Simulation summary

With B2GP-PLYP-D3(BJ)//ωB97X-D3(BJ), we obtain for the gas-phase dissociative electron attachment e⁻ + hmds → (CH3)3SiN + SiMe3⁻ (parent molecule: bis(trimethylsilyl)aminyl radical) (remark: not checked against measurements) a thermochemical threshold energy at 0 K of 3.60 eV.

With CCSD(T)//ωB97X-D3(BJ), we obtain for the NH2⁻ + VO(NH2) fragmentation channel in DEA to gaseous VO(NH2)2 (remark: not checked against measurements; some of this molecule's thresholds have a large triples correction) a thermochemical threshold energy at 0 K of 3.64 eV.